Computed values

| formula | case | theory | remark | result |
|---|---|---|---|---|
| amorphous In-Ga-Zn-O (In:Ga:Zn = 4:1:1) | O atom (bonded to 2 In, 1 Ga and 1 Zn; 3.11 Å from the defect) at an O vacancy (charge 0; the missing O was bonded to 2 In and 1 Ga; nearest metals Ga at 1.6 Å, In at 1.8 Å, In at 2.5 Å, In at 3.3 Å and In at 3.5 Å) | LAK on r²SCAN geometries | such values missed their lab check; a learned potential made the glass | ¹⁷O quadrupolar coupling constant C_Q -2.18 MHz |
| amorphous In-Ga-Zn-O (In:Ga:Zn = 2:1:3) | O atom (neighbours Zn at 1.83 Å (which has 3 O), Zn at 1.96 Å (4 O), Zn at 2.02 Å (4 O), In at 2.40 Å (6 O); 2.82 Å from the defect) at an O vacancy (charge +2; the missing O was bonded to 1 Ga and 3 Zn; nearest metals Zn at 2.2 Å, Ga at 2.2 Å, Zn at 2.2 Å, Zn at 2.6 Å and Ga at 3.2 Å) | LAK on r²SCAN geometries | such values missed their lab check; a learned potential made the glass; includes a lasting rearrangement of the glass | ¹⁷O quadrupolar coupling constant C_Q 1.67 MHz; asymmetry ηQ of the quadrupole coupling tensor 0.19 |
| amorphous InGaO_x (In/Ga = 2/1) | O atom (bonded to 1 In and 2 Ga at 1.84 to 2.25 Å), undefected host, quenched structure no. 4 | HSE06 on r²SCAN geometries | such values missed their lab check; a learned potential made the glass | ¹⁷O quadrupolar coupling constant C_Q 4.89 MHz |
| amorphous InZnO_x (In/Zn = 2/1) | O atom (bonded to 3 In and 1 Zn at 2.09 to 2.33 Å), undefected host, quenched structure no. 8 | r2SCAN | such values missed their lab check; a learned potential made the glass | ¹⁷O quadrupolar coupling constant C_Q -3.14 MHz; asymmetry ηQ of the quadrupole coupling tensor 0.86 |